Computed values

A Rb substitutional on Cs (Rb_Cs) in HfLi2Cs2Se4 (C222) (sublattice concentration 1/8) was studied in PBEsol, where its energy of substitution equals 0.2 eV.